Simulation summary

AlH3 in Fd-3m, at 300 K by r2SCAN => median free path (heat carriers) 120 nm, median speed (heat carriers) 4.9 km/s, median lifetime (heat carriers) 25 ps
HfZr2C3 in P-3m1 by r2SCAN => theoretical band gap 0.0 eV